{"compound": "P2ScZr", "space_group": "I4_1/amd", "method": "DFT-r2SCAN", "volume [Å³ per atom]": 18.6}
{"compound": "Br6LuSb", "space_group": "C2", "method": "r2SCAN+D3(BJ)", "remark": "without LO-TO splitting", "highest zone-center phonon [cm⁻¹]": 191}
{"compound": "Ag2MgSe4Sn", "space_group": "I-4", "method": "PET-MAD-S 1.6 (machine-learned potential)", "formation energy [eV per atom]": -0.59}
{"compound": "TaWMoAs3", "space_group": "R3", "method": "DFT-PBEsol", "resistivity times mean free path, ρλ (in the basal plane) [10⁻¹⁶ Ω m²]": 14.12, "resistivity times mean free path, ρλ (along c) [10⁻¹⁶ Ω m²]": 8.939, "Poisson's ratio (Hill average)": 0.264, "longitudinal speed of sound in a polycrystal [km/s]": 5.486, "transverse speed of sound in a polycrystal [km/s]": 3.109, "elastic Debye temperature [K]": 406.5}
{"compound": "Ag2Br4Cl2Hf", "space_group": "C2/m", "method": "DD-r2SCANH", "computed band gap [eV]": 4.17}
{"compound": "Al2BiO8Sb", "space_group": "Immm", "method": "DFT-r2SCAN", "formation energy [eV per atom]": -2.07}
{"compound": "AgC2Na", "space_group": "P-6m2", "method": "DFT-HSE06", "lattice constant a [Å]": 4.425, "lattice constant c [Å]": 5.323, "density [g/cm³]": 2.849, "mean distance to the nearest neighbour [Å]": 1.786, "mean distance from Na to its 6 nearest neighbours [Å]": 2.629}
{"compound": "lanthanum mononitride", "space_group": "P6_3/mmc", "system": "at the lattice parameters of YN", "method": "DFT-PBEsol", "density of states within about 0.2 eV of the Fermi level [states/eV per atom]": 0.281, "mean Fermi velocity [10⁵ m/s]": 3.862}
{"compound": "Ga3AlAs4", "space_group": "Pmm2", "method": "DFT-r2SCAN", "lattice constant a [Å]": 4.011, "lattice constant b [Å]": 8.025, "lattice constant c [Å]": 5.663, "density [g/cm³]": 4.881, "mean distance to the nearest neighbour [Å]": 2.453}
{"compound": "Fe3GaSi2", "space_group": "P6/mmm", "system": "(0001) plane strained biaxially by +1.6%", "method": "TM", "magnetic moment [μB per atom]": 0.00}
{"compound": "NSnTi2", "space_group": "R-3m", "system": "at the lattice parameters of Ti2GeN", "method": "DFT-PBEsol", "density of states within about 0.2 eV of the Fermi level [states/eV per atom]": 0.732, "mean Fermi velocity [10⁵ m/s]": 3.670}
{"compound": "MoS8W2Zr", "space_group": "P3m1", "method": "DFT (LDA)", "computed band gap [eV]": 0.00}